Calculated properties

1. triclinic C₁₂H₁₄N₄O₈P₂ (P1̄): r²SCAN+rVV10 O 2p orbital occupancy per atom 5.0, DOS-weighted average of E − E_VBM over occupied O 2p states -2.64 eV, N 2p orbital occupancy per atom 3.5, DOS-weighted average of E − E_VBM over occupied N 2p states -3.47 eV
2. orthorhombic LiCe₄Ge₄ (Pnma): DFT-r2SCAN Ge 4p orbital occupancy per atom 2.9, normalized first moment of the occupied Ge 4p projected density of states about E_F -2.00 eV
3. rhombohedral Ta₄MoOSe₉ (R3m): r²SCAN+rVV10 Se 4p orbital occupancy per atom 4.2, normalized first moment of the occupied Se 4p projected density of states about E_F -3.25 eV
4. tetragonal FeRuIr₂ (I4/mmm): DFT-r2SCAN Fe 3d orbital occupancy per atom 6.5, normalized first moment of the occupied Fe 3d projected density of states about E_F -3.37 eV, Ru 4d orbital occupancy per atom 7.3, normalized first moment of the occupied Ru 4d projected density of states about E_F -3.08 eV, Ir 5d orbital occupancy per atom 7.9, normalized first moment of the occupied Ir 5d projected density of states about E_F -3.58 eV
5. trigonal LiInNpBr₆ (P3̄1c): r²SCAN+U In 5s orbital occupancy per atom 1.9, DOS-weighted average of E − E_VBM over occupied In 5s states -2.21 eV, In 5p orbital occupancy per atom 0.8, Np 6d orbital occupancy per atom 2.2, Np 5f orbital occupancy per atom 3.8, DOS-weighted average of E − E_VBM over occupied Np 5f states -1.89 eV
6. SrAs2 (P21/m): r²SCAN+rVV10 As 4s orbital occupancy per atom 1.8, normalized first moment of the occupied As 4s projected density of states about E_F -10.99 eV, As 4p orbital occupancy per atom 3.8, normalized first moment of the occupied As 4p projected density of states about E_F -3.14 eV
7. tetragonal Y₂ZnGa₉ (P4/mmm): DFT-r2SCAN Ga 4p orbital occupancy per atom 2.0, normalized first moment of the occupied Ga 4p projected density of states about E_F -3.80 eV
8. orthorhombic La₆Ni₂Ge (Immm): DFT-r2SCAN Ge 4s orbital occupancy per atom 1.4, normalized first moment of the occupied Ge 4s projected density of states about E_F -7.96 eV, Ge 4p orbital occupancy per atom 2.9, normalized first moment of the occupied Ge 4p projected density of states about E_F -1.86 eV
9. monoclinic UNp₂HfN₄ (P2/m): DFT-r2SCAN U 6d orbital occupancy per atom 2.0, normalized first moment of the occupied U 6d projected density of states about E_F -3.75 eV, U 5f orbital occupancy per atom 2.7, normalized first moment of the occupied U 5f projected density of states about E_F -1.47 eV, Np 6d orbital occupancy per atom 1.9, normalized first moment of the occupied Np 6d projected density of states about E_F -3.10 eV
10. tetragonal TiNiPdCu (I4̄m2): DFT-r2SCAN Ti 3d orbital occupancy per atom 2.9, normalized first moment of the occupied Ti 3d projected density of states about E_F -2.39 eV, Ni 3d orbital occupancy per atom 8.9, normalized first moment of the occupied Ni 3d projected density of states about E_F -1.82 eV, Pd 4d orbital occupancy per atom 9.2, normalized first moment of the occupied Pd 4d projected density of states about E_F -3.97 eV
11. tetragonal FrAmTe₄ (P4/nbm): r²SCAN+rVV10 Am 6d orbital occupancy per atom 2.0, Am 5f orbital occupancy per atom 6.6, normalized first moment of the occupied Am 5f projected density of states about E_F -0.54 eV, Te 5s orbital occupancy per atom 1.8, normalized first moment of the occupied Te 5s projected density of states about E_F -10.77 eV, Te 5p orbital occupancy per atom 4.3
12. Ba3Au2Sb2 (C2/m): r²SCAN+rVV10 Sb 5p orbital occupancy per atom 4.4, normalized first moment of the occupied Sb 5p projected density of states about E_F -2.22 eV
13. SrMn3P2 (C2/m): DFT-r2SCAN Mn 3d orbital occupancy per atom 5.7, normalized first moment of the occupied Mn 3d projected density of states about E_F -3.08 eV, P 3p orbital occupancy per atom 4.4, normalized first moment of the occupied P 3p projected density of states about E_F -4.03 eV
14. PtGeO4 (C2/m): r²SCAN+rVV10 Pt 5d orbital occupancy per atom 7.6, DOS-weighted average of E − E_VBM over occupied Pt 5d states -3.52 eV, Ge 4s orbital occupancy per atom 0.7, DOS-weighted average of E − E_VBM over occupied Ge 4s states -7.65 eV, Ge 4p orbital occupancy per atom 0.9, DOS-weighted average of E − E_VBM over occupied Ge 4p states -5.15 eV
15. BaAuScSe2S (Cmcm): DFT-r2SCAN Ba 5p orbital occupancy per atom 6.0, DOS-weighted average of E − E_VBM over occupied Ba 5p states -13.22 eV, Au 5d orbital occupancy per atom 9.6, DOS-weighted average of E − E_VBM over occupied Au 5d states -4.04 eV, Sc 3d orbital occupancy per atom 1.6, Se 4p orbital occupancy per atom 5.0
16. La2MgPt2Al3 (Cm): DFT-r2SCAN Al 3p orbital occupancy per atom 2.2, normalized first moment of the occupied Al 3p projected density of states about E_F -2.71 eV